compound  space group  case  theory  remark  maximum local spin moment [Bohr magnetons]
Ni4TiSiO8  F-43m  -  GGA-PBEsol  -  1.514
MnBiSbTe4  R3m  nanosheet, 2-layer  LDA  -  4.544
Sr2LaRuO6  R-3  -  GGA-PBEsol  not the ground state  1.508
H2CrO2  Cmc21  nanosheet, 1 ML  r2SCAN+rVV10  not the ground state  2.963
CsGdCdTe3  Cmcm  -  r²SCAN  -  7.017
HfTi2VO8  P2/m  -  WC  -  0.942
rock-salt KCl  Fm-3m  neutral Cl vacancy, 32-atom cell  GGA-PBE  -  0.010
NiFe  P-6m2  (11-20) surface plane, 7.4 Å thick film  optB88-vdW  -  2.991